the ruthenium titanium oxide RuTi2O6 (space group No. 149) (ε_biax = +0.75% in the (0001) plane) was studied in r²SCAN, where its V/N equals 10.4 Å3/atom.

the bismuth titanium fluoride BiTiF6 (space group No. 148) (under uniaxial strain of +0.75% in the [0001] direction) was studied in r²SCAN, where its net magnetization equals 0.12 μ_B/atom.

Within MACE-MPA-0 (machine-learned potential), Ti3ZrC3 (space group Cmcm) is found to have an E_form of -0.78 eV atom⁻¹.

NiAs-type magnesium telluride (ε_biax = +3% in the (0001) plane) was studied in TASK, where its CBM effective mass equals 0.32 m₀.

Within HSE06, ScCdSbS (space group No. 160) is found to have a calculated direct gap Eg,dir of 1.142 eV.

K3SbO4 (space group No. 218) (ε_biax = -3% in the (001) plane) was studied in BLYP+D3, where its CBM effective mass equals 0.49 m₀.

MnAt2 (space group C2/m) was studied in TPSSh, where its net magnetization equals 0.00 μ_B/atom.

Within GGA-PBEsol, the barium sulfide BaS6 (space group No. 15) is found to have a direction-averaged hole mass mh (harmonic mean) of 0.543 m₀.

Within r²SCAN, Mo2CrRuN4 (space group P-3m1) (P-3m1 order with 9% unlike pairs) is found to have an E_form of -0.14 eV atom⁻¹.

MnCN2 (space group P63/mmc) was studied in PET-OMat-S (machine-learned potential) (remark: not the ground state), where its E_form equals -0.10 eV atom⁻¹.

the barium calcium scandium oxide BaCa2Sc4O9 (space group No. 166) was studied in r²SCAN, where its CBM effective mass equals 0.69 m₀.

Within r2SCAN+D4, CH2ClI (space group Pna21) is found to have a calculated direct gap Eg,dir of 3.786 eV.